DFT results

## O adsorbed on clean Ag(100), coverage 6.0 nm⁻², 1.33 nm² cell
r2SCAN+rVV10 results
remark: from a provisional projection
mean ICOHP for O-Ag pairs where the added O binds to 5 Ag: -1.52 eV
average O–Ag ICOBI of added O atoms coordinated to 5 Ag: 0.22